Computed values

LAK on r²SCAN geometries gives an O atom (bonded to 1 In, 1 Ga and 1 Zn at 1.84 to 2.07 Å) in amorphous InGaZnO4 generated with a cooling rate of 270 K/ps (undefected host, quenched structure no. 2) (remark: such values missed their lab check; a learned potential made the glass) a ¹⁷O C_Q of 3.08 MHz.